First-principles data

amorphous mixed oxide of indium, gallium and zinc in the atomic proportions 5:1:3, Zn atom (bonded to 4 O at 1.91 to 1.99 Å), defect-free, quenched sample 1
functional: r2SCAN meta-GGA
remark: such values missed their lab check; a learned potential made the glass
⁶⁷Zn quadrupole coupling constant (C_Q): -14.2 MHz
EFG asymmetry parameter η: 0.55

Al_Hf–V_O complex at the 180° (100) domain wall in orthorhombic Pca2_1 HfO2, with the tetragonal pattern reversed and the polar layers in register, charge +1, defect at (0, 0, 0) and (-0.25, -0.25, 0.25) of the non-polar parent's cell, 3-fold O site, one defect per 51 Å² of wall, wall moving with oxygen crossing the cation plane
functional: r2SCAN on r2SCAN+rVV10 geometries
remark: not checked against measurements; the wall slides freely from some places; a well on the path isn't counted; uncorrected for its images' field, which can attract the wall
overall activation energy for the domain wall to cross the defect, easier direction: 0.886 eV
overall migration barrier of the domain wall past the defect in the harder direction: 1.080 eV

the reaction MoOF* → MoO* + F* on Mo(111)
functional: rev-vdW-DF2
r(Mo···F) of the scissile bond in the transition structure: 3.03 Å
modulus of the imaginary harmonic frequency of the transition structure on a rigid slab: 47 cm^-1
net QTAIM charge on the adsorbate in the transition state: -1.16 e
ΔE_ZPE‡ for the forward reaction: -0.01 eV

transition state of the gas-phase oxygen transfer PtCl2(CO) + N2O → PtOCl2(CO) + N2, triplet path, step 1 of 2
functional: ωB97X-D3(BJ)
imaginary frequency magnitude: 813 cm^-1
Hirshfeld fragment charge (first reactant): 0.17 e
fragment spin population of reactant 1: 1.46

clean Ru(0001), reaction GaMe3 → GaMe2* + Me* (dissociative adsorption), 1.01 nm² cell
functional: rev-vdW-DF2//r2SCAN+rVV10
remark: not checked against measurements
reaction energy relative to the separated reactants, product at the best site found: -2.24 eV

the reaction Ti(CH3CH(CH3)O)2(NH2)* → Ti(CH3CH(CH3)O)2* + NH2* on N/Ti-terminated TiN(100)
functional: optB88-vdW//rev-vdW-DF2
remark: this method puts whole depositions too far uphill
ΔE_rxn (species adsorbed separately): 1.03 eV

silicon–hydrogen bond hydrolysis in Si(OH)3-H by liquid water, 3 further explicit waters, in pure water, associative path
functional: ωB97M-V/SMD//B3LYP-D4
remark: this method missed its lab check
Gibbs free energy of association of the separated reactants into the reactant complex at 25 °C: 10.2 kJ/mol
Gibbs activation energy ΔG‡ of TS1 measured from the separate reactants (2 H transfers with formation of the Si-O bond, 25 °C): 89.8 kJ/mol
free energy of the adduct intermediate relative to the isolated reactants at 25 °C: 88.4 kJ/mol
Gibbs energy change from the separated reactants to transition state 2 (Si–H bond scission accompanied by hydrogen transfer) at 25 °C: 105.9 kJ/mol
G(product complex) − G(separated reactants) at 25 °C: -71.5 kJ/mol

B–Ba pair (neutral atoms, isolated), lowest electronic state found, spin-unrestricted
functional: scalar-relativistic r2SCAN
net number of unpaired electrons at 1.6 Å: 1
net number of unpaired electrons at 1.8 Å: 1
net number of unpaired electrons at 2 Å: 3
net number of unpaired electrons at 2.2 Å: 3

Si dangling bond (backed by three Si) near the interface of HfO2/SiO2 on Si(001) (model 2), 0.8 Å into the Si from interface 1, the upper (001) face of Si against SiO2, Fermi level at the VBM of Si, against H2 molecules
functional: HISS
remark: one site in one model; not checked against measurements
defect formation energy from the H-passivated site, charge state +1: 1.09 eV
defect formation energy from the H-passivated site, charge state 0: 1.24 eV
defect formation energy from the H-passivated site, charge state -1: 2.40 eV

amorphous mixed oxide of indium, gallium and zinc in the atomic proportions 3:2:1, O atom (bonded to 1 In, 1 Ga and 1 Zn; 3.17 Å from the defect) at an O vacancy holding two H (charge +2; as one H on metal and a hydroxyl; the missing O was bonded to 2 In and 1 Zn; nearest metals In at 1.9 Å, Zn at 2.3 Å, In at 2.6 Å, Ga at 2.9 Å and Ga at 3.3 Å)
functional: HSE06 on r2SCAN geometries
remark: such values missed their lab check; a learned potential made the glass
C_Q(¹⁷O): -5.45 MHz

clean 2×1-reconstructed Si(001) surface, band of the symmetric Ge-H stretch of GeH3 bonded to Ge (one mode per cell) at the reacting site after the step GeH4(g) → GeH3* + H* (at neighbouring atoms of two dimers in one row (bare Si and bare Ge)), 2.4 nm² cell
functional: DFT (PBEsol)
remark: the product may have lower forms
harmonic frequency: 2070 cm^-1

amorphous Ta2O5 network, one He atom, at one cell's bottleneck, in a ring of 5 Ta and 5 O atoms, centred 1.88 Å from the nearest atom of the undisturbed glass, closest contact He to O 2.15 Å, at the transition state
functional: r2SCAN+rVV10
remark: a learned potential made the glass
highest harmonic frequency of the guest (host atoms fixed): 670 cm^-1
harmonic vibrational frequency of the guest's 2nd highest mode with the glass atoms frozen: 340 cm^-1

β-Si3N4(0001) with 6.0 NH2 and 6.0 NH per nm², surface N atom (bonded to 2 H and Si, and to Hf of the adsorbate; donating an H bond to N; 0.1 Å below the adsorbate-free surface's top heavy atom; one of 3 alike) beside the adsorbed product of the step Hf-N-H* + SiH2Cl2 → Hf-N-SiH2Cl* + HCl (earlier: HfCl4 binds at N-H and loses Cl as HCl, then NH3 replaces the grafted group's Cl with NH2, releasing HCl (three times)), coverage 0.67 per nm²
functional: r2SCAN ΔSCF on r2SCAN+rVV10 geometries
remark: its lab check passed, but had no case like this; the product may have lower forms
nitrogen 1s ionisation energy referred to the adsorbate-free surface's vacuum level after calibration against a single measured line: 402.39 eV
ΔEB(N 1s) relative to the substrate line: 1.97 eV
N 1s BE shift from the substrate line (initial-state part only): 1.31 eV
core-hole screening contribution to the N 1s BE shift relative to the substrate signal: 0.66 eV

the reaction Sc(C2H4)Cp2* → ScCp2* + C2H4* on Al/Sc-terminated Al3Sc(111)
functional: optB88-vdW//rev-vdW-DF2
remark: the same calculation in rev-vdW-DF2 missed its lab check; an earlier saddle may be higher; no saddle was found on the path
Ea along the proposed path (from the adsorbed reactant): 0.21 eV

α-cristobalite SiO2(101) with 4.9 single silanols per nm², C atom (in C8H21HfN2O2; bonded to 2 H, N and C; one of 2 alike) of the adsorbed product of the step O-Hf(NEtMe)3* + glycol → O-Hf(NEtMe)2(OCH2CH2OH)* + HNEtMe (earlier: Hf(NEtMe)4 binds at O-H and loses NEtMe as HNEtMe), coverage 0.61 per nm²
functional: PBEsol ΔSCF on r2SCAN+rVV10 geometries
remark: its lab check passed, but had no case like this; the product may have lower forms
carbon 1s ionisation energy referred to the adsorbate-free surface's vacuum level after calibration against a single measured line: 290.83 eV

gas-phase negative ion formation via e⁻ + CF3CH2CH3 → CH3CHCF3 + H⁻, parent molecule: 1,1,1-trifluoropropane
functional: ωB97M-V//ωB97X-D3(BJ)
remark: not checked against measurements
thermodynamic threshold energy at 0 K: 3.51 eV

gaseous SiCl(OH)3, name: chlorotrihydroxysilane
functional: binary-encounter-Bethe (BEB) theory on Hartree-Fock orbitals with an ωB97M-V threshold
remark: not checked against measurements
total ionization cross section at an incident electron energy of 100 eV: 10.2 Å²
total ionization cross section at an incident electron energy of 200 eV: 8.56 Å²
total ionization cross section at an incident electron energy of 500 eV: 5.22 Å²
total ionization cross section at an incident electron energy of 1000 eV: 3.21 Å²

wurtzite-structure Al0.67Sc0.33N with 6.25% anion-site occupancy by oxygen and 2.08% charge-compensating metal-site vacancies, stress-free, one quasi-random Al31Sc16N45O3 cell, uniform polarization reversal through the layered hexagonal structure
functional: r2SCAN meta-GGA
remark: the same calculation in r2SCAN+rVV10 missed its lab check; real films switch at far lower fields
ideal coercive field from the steepest point of the switching energy profile, forward: 14.5 MV/cm
homogeneous-switching coercive field from the path's steepest slope, backward: 14.2 MV/cm

clean W(110), C atom (in CH3Al; bonded to 3 H and Al) of reacted AlMe3 (split into CH3Al (on W) and 2 × CH3 (on W)), coverage 0.88 per nm²
functional: PBEsol ΔSCF on r2SCAN+rVV10 geometries
remark: its lab check passed, but had no case like this; other products may be lower
binding energy of the C 1s photoemission line (zero at the Fermi level, calibrated using one measured line): 283.57 eV

zinc-blende Si0.5Ge0.5 (space group F-43m), F-H pair (F(i)–H(i)), an ordered alloy, charge 0, C3v symmetry
functional: PBEsol at r2SCAN's lattice
bond length r(H–Ge) at the defect centre (64-site cell, one-point Brillouin-zone sampling): 1.589 Å
bond length r(F–Si) at the defect centre (64-site cell, one-point Brillouin-zone sampling): 1.729 Å

SiH2OC(CH3)(CHC(CH3)(O)) adsorbed on Ni/Si-terminated NiSi(010) (axes b < a < c)
functional: rev-vdW-DF2
remark: this method missed its lab check; some starts fell apart, so it may be short-lived
E_f (vs. CH4(g), H2O(g), SiH4(g), H2(g)): 1.84 eV

4H-carborundum, Er dopant on a C site, 4H polytype, quasi-cubic (k) C site, charge +3, Er relaxed off the site, like an interstitial beside a vacancy, no free-carrier scattering, averaged over directions
functional: r2SCAN + T-matrix and Boltzmann transport
remark: this method missed its lab check on dopants that give free carriers; the defect's scattering is probably a little low; rough, as it's largely extrapolated to long waves
300 K lattice thermal conductivity at a defect density of 1E21 cm-3: 28.6 W m-1 K-1

free-standing (111) slab of cubic (Fm-3m) ZrO2 with 5 cation layers, in-plane lattice relaxed, with areas as cut, bare, held to its symmetry
functional: one-shot HSE06 on r2SCAN+rVV10 orbitals and geometries
remark: not checked against measurements; keeps its phase only while its symmetry is held
E_surf (mean of both faces): 0.82 J/m2
total energy relative to the bulk m-phase (P21/c): 403.1 meV per cation

bond scission in a free Co(CO)2(NO)(NH3) molecule to form Co(CO)2(NH3) and NO
functional: r2SCAN-D4//ωB97X-D3(BJ)
remark: not checked against measurements
BDE(0 K): 2.57 eV

the gas-phase reaction WCl5 + Si(OH)(OSiH3)3 → W(OH)Cl4 + SiCl(OSiH3)3, second reactant: a molecular model of a lone silanol; surface modeled: silica
functional: r2SCAN-D4//ωB97X-D3(BJ)
remark: not checked against measurements; strong spin-orbit coupling is left out
enthalpy of the doublet transition state relative to the separated reactants at 298 K: 25.8 kJ/mol

shorted metal-ferroelectric-metal structure of Pca2_1 Hf0.5Zr0.5O2(001) with Ti-terminated TiN(111) as top and bottom electrodes, 8 cation planes thick, ordered alloy, rock-salt TiN strained to fit the film, abrupt single-domain model, polarization counted from cubic fluorite, with 1/2 O removed for each outermost cation at its top interface, polarized away from the top interface
functional: RPBE on r2SCAN+rVV10 geometries
remark: not checked against measurements; the film became distorted at an interface; the reference film became distorted at an interface
n-type Schottky barrier shift at the top interface with respect to the stoichiometric case: 0.16 eV

clean Cu(100), ordered monolayer of the phosphonic acid C6H7O3P (R-PO(OH)2 → RPO3H* + ½ H2, R = phenyl), 3.94 molecules per nm², 2 per cell
functional: rev-vdW-DF2
remark: not checked against measurements
reaction energy per molecule relative to the uncoated surface and gas-phase molecules (negative = favorable): -2.04 eV
reaction energy per unit area relative to the uncoated surface and gas-phase molecules (negative = favorable): -8.0 eV/nm²
work function of the bare surface: 4.82 eV

wurtzite Zn0.67Mg0.33O with Ca on 8.33% of the cation sites, stress-free, one quasi-random Zn28Mg16Ca4O48 cell
functional: r2SCAN+rVV10
effective CN of O: 3.9
mean O bond length: 1.982 Å

gaseous TeF3, name: tellurium trifluoride
functional: ωB97M-V//ωB97X-D3(BJ)
Te 5p character of the excess-electron orbital in the relaxed anion: 82 %
F 2p character of the excess-electron orbital in the relaxed anion: 16 %
r.m.s. radius of the attached electron's orbital in the geometry-optimised anion: 1.7 Å

gas-phase abstraction pathway from SiBr4 + CH3 to SiBr3 + CH3Br
functional: ωB97X-D3(BJ)
S(products) − S(reactants) at 298 K and 1 bar: 28.9 J/(mol K)
zero-point energy correction to the reaction enthalpy: 16.4 kJ/mol

the reaction SiH3I* → SiH3* + I* on Si-terminated TiSi(210) (axes b < c < a)
functional: r2SCAN+rVV10//rev-vdW-DF2
remark: the same calculation in rev-vdW-DF2 missed its lab check; it probably has a faster way to split
ETS − EIS, with the adsorbed reactant as initial state: 0.01 eV
transition-state energy referenced to the vapor-phase reactant: -1.81 eV

gas-phase formation of Hf(SiH3)Cl3 and SiH3Cl from HfCl4 and Si2H6 by silylation
functional: ωB97M-V//ωB97X-D3(BJ)
Eckart tunneling correction factor for the highest transition state at 100 °C: 1
Eckart tunneling correction factor for the highest transition state at 200 °C: 1
Eckart tunneling correction factor for the highest transition state at 300 °C: 1
Eckart tunneling correction factor for the highest transition state at 400 °C: 1